Simulation summary

We ran PBEsol on Al2InY (space group P4/mmm, no. 123) and found that its phonon-limited resistivity at 300 K along the best direction is 9.03 μΩ cm, its ratio of the highest to the lowest resistivity by direction is 1.24, its phonon-limited resistivity at 77 K by Ziman's formula is 1.44 μΩ cm, its rise of the phonon-limited resistivity with temperature at 300 K is 0.37 % per K, its Drude lifetime of the electrons at 300 K is 13.5 fs and its plasma energy in PBEsol is 5.93 eV.

We ran PBEsol on Pd2CuBe (space group Fm-3m) and found that its phonon-limited resistivity at 300 K along the best direction is 3.85 μΩ cm, its ratio of the highest to the lowest resistivity by direction is 1.00, its phonon-limited resistivity at 77 K by Ziman's formula is 0.48 μΩ cm, its rise of the phonon-limited resistivity with temperature at 300 K is 0.39 % per K, its Drude lifetime of the electrons at 300 K is 36.3 fs and its plasma energy in PBEsol is 5.91 eV.

We ran PBEsol on ZrPbS2 (space group P63/mmc, no. 194) and found that its phonon-limited resistivity at 300 K along the best direction is 36.91 μΩ cm, its ratio of the highest to the lowest resistivity by direction is 1.38, its phonon-limited resistivity at 77 K by Ziman's formula is 7.97 μΩ cm, its rise of the phonon-limited resistivity with temperature at 300 K is 0.35 % per K, its Drude lifetime of the electrons at 300 K is 5.2 fs and its plasma energy in PBEsol is 4.82 eV.

When Rh2FeGa (space group Fm-3m) is calculated with PBEsol, the phonon-limited resistivity at 300 K along the best direction is 6.85 μΩ cm, the mean spin polarisation of a current that phonons alone scatter is 97 %, the size of the mean spin polarisation of a current that phonons alone scatter is 97 % and the largest spin polarisation along any direction of a current that phonons alone scatter is 97 %.

We ran PBEsol on ZnPt4MgLi2 (space group P4/mmm, no. 123) and found that its phonon-limited resistivity at 300 K along the best direction is 3.99 μΩ cm, its ratio of the highest to the lowest resistivity by direction is 1.10, its phonon-limited resistivity at 77 K by Ziman's formula is 0.82 μΩ cm, its rise of the phonon-limited resistivity with temperature at 300 K is 0.36 % per K, its Drude lifetime of the electrons at 300 K is 25.8 fs and its plasma energy in PBEsol is 6.79 eV.

When Sn2CuNi (space group P-3m1, no. 164) is calculated with r2SCAN, the phonon-limited resistivity at 300 K along the best direction is 5.81 μΩ cm, the ratio of the highest to the lowest resistivity by direction is 1.82, the phonon-limited resistivity at 77 K by Ziman's formula in r2SCAN is 1.23 μΩ cm, the rise of the phonon-limited resistivity with temperature at 300 K in r2SCAN is 0.35 % per K, the Drude lifetime of the electrons at 300 K in r2SCAN is 14.3 fs and the plasma energy in r2SCAN is 7.07 eV.

When Mg2PdPt4Zn3 (space group Pmmm) is calculated with r2SCAN, the phonon-limited resistivity at 300 K along the best direction is 2.93 μΩ cm, the ratio of the highest to the lowest resistivity by direction is 2.28, the phonon-limited resistivity at 77 K by Ziman's formula in r2SCAN is 0.76 μΩ cm, the rise of the phonon-limited resistivity with temperature at 300 K in r2SCAN is 0.353 % per K, the Drude lifetime of the electrons at 300 K in r2SCAN is 29.0 fs and the plasma energy in r2SCAN is 6.47 eV.

When InMg2N (space group P63/mmc, no. 194) is calculated with r2SCAN, the phonon-limited resistivity at 300 K along the best direction is 29.70 μΩ cm, the ratio of the highest to the lowest resistivity by direction is 7.16, the phonon-limited resistivity at 77 K by Ziman's formula in r2SCAN is 9.09 μΩ cm, the rise of the phonon-limited resistivity with temperature at 300 K in r2SCAN is 0.348 % per K, the Drude lifetime of the electrons at 300 K in r2SCAN is 4.9 fs and the plasma energy in r2SCAN is 4.88 eV.

When Ti4ON3 (space group Pm-3m, no. 221) is calculated with PBEsol, the phonon-limited resistivity at 300 K along the best direction is 22.98 μΩ cm, the ratio of the highest to the lowest resistivity by direction is 1.00 and the resistivity at 300 K of a square wire 8 nm wide is 27.8 μΩ cm.

When Al2Zn2Ca (space group I4/mmm, no. 139) is calculated with PBEsol, the phonon-limited resistivity at 300 K along the best direction is 7.74 μΩ cm, the ratio of the highest to the lowest resistivity by direction is 1.26, the phonon-limited resistivity at 77 K by Ziman's formula is 1.12 μΩ cm, the rise of the phonon-limited resistivity with temperature at 300 K is 0.38 % per K, the Drude lifetime of the electrons at 300 K is 14.8 fs and the plasma energy in PBEsol is 6.31 eV.

We ran PBEsol on ordered Zr0.5Ti0.5N (space group P4/mmm, no. 123) and found that its phonon-limited resistivity at 300 K along the best direction is 17.60 μΩ cm, its ratio of the highest to the lowest resistivity by direction is 1.17, its phonon-limited resistivity at 77 K by Ziman's formula is 2.10 μΩ cm, its rise of the phonon-limited resistivity with temperature at 300 K is 0.41 % per K, its Drude lifetime of the electrons at 300 K is 4.1 fs and its plasma energy in PBEsol is 7.82 eV.

We ran PBEsol on Al2GaAu3Os2 (space group P4/mmm, no. 123) and found that its phonon-limited resistivity at 300 K along the best direction is 8.82 μΩ cm, its ratio of the highest to the lowest resistivity by direction is 3.19, its phonon-limited resistivity at 77 K by Ziman's formula is 2.21 μΩ cm, its rise of the phonon-limited resistivity with temperature at 300 K is 0.353 % per K, its Drude lifetime of the electrons at 300 K is 13.5 fs and its plasma energy in PBEsol is 5.63 eV.

We ran PBEsol on SrYbIn4 (space group P-6m2) and found that its phonon-limited resistivity at 300 K along the best direction is 19.79 μΩ cm, its ratio of the highest to the lowest resistivity by direction is 2.64, its phonon-limited resistivity at 77 K by Ziman's formula is 5.20 μΩ cm and its rise of the phonon-limited resistivity with temperature at 300 K is 0.34 % per K.

We ran PBEsol on TcZr (space group Pm-3m, no. 221) and found that its phonon-limited resistivity at 300 K along the best direction is 7.15 μΩ cm, its ratio of the highest to the lowest resistivity by direction is 1.00, its phonon-limited resistivity at 77 K by Ziman's formula is 1.01 μΩ cm, its rise of the phonon-limited resistivity with temperature at 300 K is 0.37 % per K, its Drude lifetime of the electrons at 300 K is 11.2 fs and its plasma energy in PBEsol is 7.80 eV.

When Ni2YSi2 (space group I4/mmm, no. 139) is calculated with PBEsol, the phonon-limited resistivity at 300 K along the best direction is 11.60 μΩ cm, the ratio of the highest to the lowest resistivity by direction is 1.77 and the resistivity at 300 K of a square wire 8 nm wide is 18.9 μΩ cm.

When NiSi (space group Pmmn) is calculated with PBEsol, the phonon-limited resistivity at 300 K along the best direction is 7.16 μΩ cm, the ratio of the highest to the lowest resistivity by direction is 1.65 and the resistivity at 300 K of a square wire 8 nm wide is 15.5 μΩ cm.